Calculated properties

crystal & symmetry & theory & result \\
\hline
C$_{11}$H$_{12}$N$_{4}$ & P$\bar{1}$, no. 2 & r²SCAN+rVV10 & bulk modulus 12 GPa \\
Sr$_{4}$Ge$_{5}$Si$_{2}$ & P2/m, no. 10 & r2SCAN & electrons per atom (filled shells, Ge 4s) 1.6; band centre from the Fermi level (filled shells, Ge 4s) -8.36 eV; electrons per atom (filled shells, Ge 4p) 3.2; band centre from the Fermi level (filled shells, Ge 4p) -2.66 eV; electrons per atom (filled shells, Si 3p) 3.2; band centre from the Fermi level (filled shells, Si 3p) -3.67 eV \\